{"formula": "Fe2BaC2", "sg": "#139", "case": "+1.5% biaxial strain in the (001) plane", "xc": "MACE-MPA-0 (machine-learned potential)", "energy difference ΔE with respect to the unstrained lattice [meV per atom]": 6.009, "mean in-plane stress σ∥ (positive = tensile) [GPa]": 4.463}
{"formula": "AlGa2PSb2", "sg": "#156", "case": "+2% biaxial strain in the (10-10) plane, other dimensions held", "xc": "HSE", "energy difference ΔE with respect to the unstrained lattice [meV per atom]": 9.484, "mean in-plane stress σ∥ (positive = tensile) [GPa]": 2.771}
{"formula": "SnCa3F2", "sg": "#63", "case": "+1.6% biaxial strain in the (001) plane, other dimensions held", "xc": "r²SCAN", "energy difference ΔE with respect to the unstrained lattice [meV per atom]": 3.466, "mean in-plane stress σ∥ (positive = tensile) [GPa]": 1.464}
{"formula": "BaSb2Al2O7", "sg": "#155", "case": "-1.2% uniaxial strain along [11-20]", "xc": "r²SCAN", "energy difference ΔE with respect to the unstrained lattice [meV per atom]": 0.710, "applied uniaxial stress (σ > 0 for tension) [GPa]": -1.089}